Calculated properties

Crystal	Symmetry	Case	Method	Ionisation energy [eV]
SrAs (100) surface	No. 71	9.1 Å thick	HISS	3.14
Cs2MgCl4	I4/mmm	(100) surface, 10.1 Å film	HSE06	6.52